1. (110) CsCl-type uranium monoantimonide surface: r²SCAN (remark: on (110), with the saddle 0.12 eV below the gas) activation barrier E$_{a}$ for dissociative adsorption of H$_{2}$O(g) calculated with the r2SCAN functional 0.00 eV
2. (111) Co$_{10}$MnB$_{3}$ surface (Fm-3m, No. 225): r²SCAN (remark: on the Co side of (111), with the saddle 0.25 eV below the gas) activation barrier E$_{a}$ for dissociative adsorption of H$_{2}$O(g) calculated with the r2SCAN functional 0.00 eV
3. (100) Ru$_{2}$Mg$_{3}$La$_{3}$ surface (C2/m, No. 12): r²SCAN (remark: on the Mg side of (100), with the saddle 0.57 eV below the gas) activation barrier E$_{a}$ for dissociative adsorption of H$_{2}$O(g) calculated with the r2SCAN functional 0.00 eV
4. (112) GaNi$_{5}$Fe$_{2}$ surface (P4/mmm, No. 123): r²SCAN (remark: on (112), O next to Fe, H to Fe and Ni) activation barrier E$_{a}$ for dissociative adsorption of H$_{2}$O(g) calculated with the r2SCAN functional 0.16 eV, activation barrier E$_{a}$ for H$_{2}$O(ads) dissociation calculated with the r2SCAN functional 0.74 eV, transition-state energy E$_{TS}$ for dissociative adsorption of H$_{2}$O (r²SCAN) 0.16 eV
5. (201) Mo$_{2}$TiB$_{2}$ surface (P4/mbm, No. 127): r²SCAN (remark: on (201), with the saddle 0.55 eV below the gas) activation barrier E$_{a}$ for dissociative adsorption of H$_{2}$O(g) calculated with the r2SCAN functional 0.00 eV
6. (001) Zr$_{4}$BN$_{2}$ surface (C2/m, No. 12): r²SCAN (remark: on (001), with the saddle 0.96 eV below the gas) activation barrier E$_{a}$ for dissociative adsorption of H$_{2}$O(g) calculated with the r2SCAN functional 0.00 eV
7. (11-21) CrSi2-type Sn$_{2}$Hf surface: r²SCAN (remark: on (11−21), with the saddle 0.48 eV below the gas) activation barrier E$_{a}$ for dissociative adsorption of H$_{2}$O(g) calculated with the r2SCAN functional 0.00 eV
8. (114) Ga$_{5}$Mn$_{2}$Sc surface (I4/mmm, No. 139): r²SCAN (remark: on (114), with the saddle 0.12 eV below the gas) activation barrier E$_{a}$ for dissociative adsorption of H$_{2}$O(g) calculated with the r2SCAN functional 0.00 eV
9. (0001) Ni$_{2}$LaSi surface (R-3m, No. 166): the study of a molecule's splitting in DFT (r2SCAN, on a path from the gas that only a learned potential relaxed) (remark: on the La side of (0001)) activation barrier E$_{a}$ for dissociative adsorption of H$_{2}$O(g) calculated with the r2SCAN functional 0.00 eV
10. (110) CsCl-type FeTi surface: r²SCAN (remark: on (110), with the saddle 0.69 eV below the gas) activation barrier E$_{a}$ for dissociative adsorption of H$_{2}$O(g) calculated with the r2SCAN functional 0.00 eV
11. (110) ZrScN$_{2}$ surface (P4/mmm, No. 123): r²SCAN (remark: on (110), with the saddle 0.52 eV below the gas) activation barrier E$_{a}$ for dissociative adsorption of H$_{2}$O(g) calculated with the r2SCAN functional 0.00 eV
12. Hf2Ge (I4/mcm), (112) surface: r²SCAN (remark: on (112), with the saddle 0.99 eV below the gas) activation barrier E$_{a}$ for dissociative adsorption of H$_{2}$O(g) calculated with the r2SCAN functional 0.00 eV